Computed values

Within DFT-HSE06, CsSi in I41/a is found to have a calculated E_gap of 1.6 eV.

Zr3NiSi3 in #12 was studied in DFT-r2SCAN, where its calculated E_gap equals 0.0 eV.

Within DFT-HSE06, Cs3Ag3Sb2 in #166 is found to have a calculated E_gap of 1.8 eV.

Li3ScCl6 in #193 was studied in DFT-HSE06, where its calculated E_gap equals 4.8 eV.

Within DFT-r2SCAN, CsSc8Ge4N3 in P4/mmm is found to have a calculated E_gap of 0.0 eV.

Nb6HgBi in #63 was studied in DFT-r2SCAN, where its calculated E_gap equals 0.0 eV.

cubic strontium zirconate in #221 was studied in DFT-HSE06, where its calculated E_gap equals 4.9 eV.

In experiments on SrS (Fm-3m), the band gap is 4.3 eV (face-centred cubic). rock-salt SrS in Fm-3m was studied in DFT-HSE06, where its calculated E_gap equals 3.4 eV.